According to PBEsol ΔSCF on r2SCAN+rVV10 geometries, a C atom (in CH3O; bonded to 3 H and O) of reacted MeOH (split into CH3O (on Mo) and H (on Mo)) on bare Mo(110) (coverage 0.89 per nm²) (remark: other products may be lower) has a core-level C 1s binding energy (from the Fermi level, calibrated to one measured line) of 286.19 eV.

According to HSE06 ΔSCF on r2SCAN+rVV10 geometries, a C atom (in C5HF6O2; bonded to H and 2 C) of reacted hexafluoroacetylacetone (enol) (split into C5HF6O2 (on Hf) and H (on O)) on hydroxylated monoclinic HfO2(-111), with 2.3 terminal OH and 2.3 bridging OH per nm² (coverage 0.76 per nm²) (remark: its lab check passed, but had no case like this; other products may be lower) has a core-level C 1s binding energy (from the vacuum level of the adsorbate-free surface, calibrated to one measured line) of 290.15 eV.

According to HSE06 ΔSCF on r2SCAN+rVV10 geometries, a C atom (in C3H10N, which has no bond to the surface; bonded to 3 H and N) of reacted HNEtMe (turned into C3H10N (with H from the slab, with no bond to the surface)) on amorphous SiO2 with 4.1 OH groups/nm² (areal coverage of 0.69 per square nanometer) (remark: its lab check passed, but had no case like this; one small patch, and a learned potential made the glass; the surface is metastable, as it has a lower form; other products may be lower) has a core-level C 1s binding energy (from the vacuum level of the adsorbate-free surface, calibrated to one measured line) of 292.44 eV.

According to HSE06 ΔSCF on r2SCAN+rVV10 geometries, a C atom (bonded to H and 2 C; one of 3 alike) of intact adsorbed MgCp2 on dimerized Si(100) (2×1) fully covered by NH2/H pairs, one per dimer, with the NH2 groups in line along one side of the row (areal coverage of 0.85 per square nanometer) (remark: its lab check passed, but had no case like this; partly dissociated, with a bond stretched by over 18%) has a core-level C 1s binding energy (from the vacuum level of the adsorbate-free surface, calibrated to one measured line) of 287.15 eV.